Formula & Symmetry & Case & Functional & Remark & Surface energy [J m-2] \\
\hline
(001) CeRuSn surface & C2/m, monoclinic & 19.2 Å film & HSE12s & doubtful: it includes the strain energy of another functional's geometry & 1.2 \\
(11-20) BaBePH surface & P3m1, trigonal & 17.9 Å film & vdW-DF3-opt1 & doubtful: it includes the strain energy of another functional's geometry & 0.7 \\
(11-20) Ca3InO surface & P6_3/mmc, hexagonal & 6.8 Å film & DFT (PBEsol) & - & 0.9 \\
(110) NbRu5Al4 surface & P4/mmm, tetragonal & 6.4 Å film & PET-OMAD-S (machine-learned potential) & - & 2.4 \\
(11-20) Co2Cu5 surface & R-3m, rhombohedral & 3.7 Å film & r2SCAN meta-GGA & - & 2.0 \\
hafnium(III) nitride (HfN) & P6_3/mmc, hexagonal & (11-20) face, 7.9 Å film & r2SCAN+SOC & doubtful: it includes the strain energy of another functional's geometry & 2.6 \\
Fe3Al & P63/mmc & (0001) surface, 10.3 Å film & PBEsol+SOC & doubtful: it includes the strain energy of another functional's geometry & 2.3 \\
Zn3Al & P4/mmm & (110) surface, 5.9 Å film & DFT-LDA & doubtful: it includes the strain energy of another functional's geometry & 1.2 \\
(100) Sn2Ge3C surface & Imm2, orthorhombic & 3.9 Å film & DFT-LDA & - & 0.7 \\
(100) MnCu4S5 surface & I-4, tetragonal & 16.2 Å film & DFT (PBEsol) & - & 0.5 \\
In3GaP4 & I-42m & (100) surface, 8.7 Å film & DFT-LDA & doubtful: it includes the strain energy of another functional's geometry & 1.1 \\
BaSnO3 & C2/c & (010) surface, 10.4 Å film & BLYP & doubtful: it includes the strain energy of another functional's geometry & 0.8 \\